DFT results

| compound | symmetry | system | method | remark | result |
|---|---|---|---|---|---|
| cubic yttrium oxide | Ia3̄, #206 | N-N pair (N_{O}–N_{O}), defect charge -1, electron spin 1/2, point symmetry ~C2 | r2SCAN on HSE06 geometries | this charge is never the stable one | net spin on all the N atoms 0.92 electrons; net spin on all the O atoms 0.05 electrons; net spin on all the Y atoms 0.02 electrons |
| sinoite (disilicon dinitride oxide) | - | P-P pair (P_{Si}–P_{Si}), defect charge +1, electron spin 1/2, point symmetry ~C1 | DD-PBE0 on HSE06 geometries | this charge is never the stable one | net spin on all the N atoms 0.29 electrons; net spin on all the O atoms 0.19 electrons; net spin on all the P atoms 0.49 electrons; net spin on all the Si atoms 0.03 electrons |
| quartz (silica) | P3₂21, #154 | Zr-N pair (Zr_{Si}–N_{O}), defect charge +2, electron spin 1/2, point symmetry ~C1 | PBEsol on HSE06 geometries | - | net spin on all the N atoms 0.55 electrons; net spin on all the O atoms 0.42 electrons; net spin on all the Si atoms 0.02 electrons; net spin on all the Zr atoms 0.01 electrons |
| beta-silicon nitride | P6₃/m, #176 | Pd atom occupying a Si lattice site, Q = 0, S = 1, ~C1 | PBEsol on HSE06 geometries | the ground state is unsure | net spin on all the N atoms 1.14 electrons; net spin on all the Pd atoms 0.76 electrons; net spin on all the Si atoms 0.10 electrons |